First-principles data

Formula, Symmetry, Functional, Drude plasma frequency [eV]
CsAu4, P-6m2, "r2SCAN, from the optical spectrum", 5.83
Ni2Al3Ge, Pnma, "r2SCAN, from the optical spectrum", 6.13
YWC2, Pnma, "r2SCAN, from the optical spectrum", 3.23
K4PdAu5, C2/m, "r2SCAN, from the optical spectrum", 3.65